[r²SCAN with HSE06 band edges] B4 ZnO, Mg_i defect, at the defect's most favorable μ limit (remark: further charges may be stable): ΔH_f (E_F = E_VBM + E_g/2) = 0.81 eV